DFT (r2SCAN) gives a 2D form of MoVS$_4$ a workfunction of 6.06 eV.
DFT (r2SCAN) gives CaPbCrNbO$_6$ (F$\bar{4}$3m) a highest spin moment of any atom of 2.717 Bohr magnetons.
MACE-MPA-0 (machine-learned potential) predicts that La$_3$NbO$_7$ (Cmcm) (-3% [100] uniaxial strain) has an elastic strain energy of 7.654 meV atom⁻¹ and a uniaxial stress (+ tensile, − compressive) of -5.186 GPa.
DFT (PBE) gives Ta2NbMoCo8 (P3m1) (-1.6% uniaxial strain along [0001]) a magnetic moment of 0.46 Bohr magnetons per atom.
LAK gives RuZrTiN3 (P3m1) (on the lattice of HfZrTiN3) an average DOS within approximately ±0.2 eV of the Fermi level of 0.451 states/eV per atom.
HSE03 predicts that ZrPtS$_4$ (P2/m) (-1.5% [010] uniaxial strain) has a calculated bandgap of 1.13 eV.
DFT (r2SCAN) gives Pd$_4$Sn$_2$Si$_3$ (Amm2) a volume of 19.6 Å³ per atom.
DFT (PBEsol) gives CoNi$_3$Si$_8$ (Cmmm) ((001)-plane biaxial strain: +3%) a calculated bandgap of 0.00 eV.
MACE-MPA-0 (machine-learned potential) gives Tl$_2$LaLuS$_4$ (C2/m) (remark: without LO-TO splitting) a maximum zone-center phonon frequency (no LO-TO splitting) of 252 cm⁻¹.
DFT (PBE) predicts that beta-HGaO$_2$ has a density of 5.176 g/cm³, an average nearest-neighbor distance ⟨d$_{NN}$⟩ of 1.395 angstrom, a unit-cell edge length a of 2.999 angstrom, a unit-cell parameter b of 4.400 angstrom, a cell parameter along the c axis of 4.996 angstrom and an average distance from the Ga site to its 6 nearest neighbors of 2.033 angstrom. Measurements on HGaO2 (orthorhombic, Pnma) find a density of 5.2 g/cm³.
PW91 gives cobalt aluminide (CoAl) (P$\bar{3}$m1) an average DOS within approximately ±0.4 eV of the Fermi level of 0.857 states/eV per atom and a highest spin moment of any atom of 1.079 Bohr magnetons.
DFT (r2SCAN) predicts that SbNi$_6$AsO$_{12}$ (F$\bar{4}$3m) has a magnetic moment of 0.50 Bohr magnetons per atom.
MACE-MPA-0 (machine-learned potential) gives Hf2GeSiO8 (I-4) (-1.2% biaxial strain in the (110) plane) a volume of 10.1 Å³ per atom.
SevenNet-0 (machine-learned potential) gives Cs$_4$GaVCl$_{12}$ (R$\bar{3}$m) an elastic constant C$_{44}$ of 2.33 GPa.
MACE-MPA-0 (machine-learned potential) predicts that CaLaTi$_2$O$_6$ (Fm$\bar{3}$m) has a Hill-averaged shear modulus G$_H$ of 94.18 GPa, a Young's modulus (Voigt–Reuss–Hill average) of 243.9 GPa, an elastic constant C$_{11}$ of 344.9 GPa, an elastic constant C$_{12}$ of 124.4 GPa, an elastic constant C$_{44}$ of 84.78 GPa and a Poisson's ratio (Hill) of 0.295.
DFT (PBEsol) gives Cu$_2$AlGaS$_4$ (I$\bar{4}$) a density of 3.974 g/cm³, an average nearest-neighbor distance ⟨d$_{NN}$⟩ of 2.280 angstrom, a unit-cell edge length a of 5.291 angstrom, a cell parameter along the c axis of 10.51 angstrom and an average distance from the Al site to its 4 nearest neighbors of 2.273 angstrom.
DFT (LDA) gives Cs$_2$ScAgCl$_6$ (P4/mmm) (P4/mmm atomic arrangement with 67% mixed pairs) a calculated bandgap of 1.77 eV.
DFT (PBEsol) predicts that Sn3Si4C5Ge2 (Cm) has an average DOS within approximately ±0.4 eV of the Fermi level of 0.182 states/eV per atom.
vdW-DF gives Hf3GeO8 (P-43m) (+2% biaxial strain in the (111) plane) an electron band mass of 1.63 mₑ.
DFT (PBEsol) gives InAlN$_2$ (P3m1) ((10$\bar{1}$0)-plane biaxial strain: +1%) an elastic strain energy of 2.470 meV atom⁻¹ and an average of the two in-plane principal stresses (tension taken as positive) of 3.090 GPa.
PBE+D3(BJ) predicts that TiPtS4 (P2/m) has a Hill-averaged shear modulus G$_H$ of 29.24 GPa, a Young's modulus (Voigt–Reuss–Hill average) of 72.18 GPa and a Poisson's ratio (Hill) of 0.234.
DFT (PBEsol) predicts that titanium dioxide (TiO$_2$) (Fd$\bar{3}$m) ((110)-plane biaxial strain: -0.75%) (remark: doubtful) has a directionally averaged hole effective mass (harmonic mean) of 1.277 mₑ. Experimentally, unstrained TiO2 (anatase, I41/amd) has a hole mass of 0.8 m_e.
DFT (r2SCAN) gives NbCd (Pmma) ((001)-plane biaxial strain: -0.5%) a unit-cell edge length a of 4.830 angstrom, a unit-cell parameter b of 2.870 angstrom, a cell parameter along the c axis of 5.467 angstrom, a density of 8.997 g/cm³, an average nearest-neighbor distance ⟨d$_{NN}$⟩ of 2.804 angstrom and a shortest Cd nearest-neighbour distance of 2.851 angstrom.
DFT (PBEsol) gives Cs$_2$ClBr (P4/mmm) ((001)-plane biaxial strain: -1.5%) a volume of 35.1 Å³ per atom.